Computed values

| compound | space group | case | functional | result |
|---|---|---|---|---|
| hcp Zr | - | +2% strain along the [11-20] axis, no transverse cell relaxation | PET-OMat-S (machine-learned potential) | ΔE vs. the undeformed cell 3.464 meV atom⁻¹; uniaxial stress (+ tensile, − compressive) 2.424 GPa |
| TaHfSi2 | R-3m, No. 166 | ε_[11-20] = +1%, uniaxial | DFT-PBEsol | V/N 17.6 Å3/atom |
| InCdGaO4 | R3m, No. 160 | - | DFT-PBE | calculated band-gap energy 0.63 eV |
| MoHfN2 | P-6m2, No. 187 | - | PET-OMat-S (machine-learned potential) | lowest optical phonon frequency at Γ (imaginary shown as negative) 83.01 cm^-1 |